{"formula": "NaIrS2", "sg": "R3m", "xc": "r2SCAN meta-GGA", "volume per atom [Å^3/atom]": 18}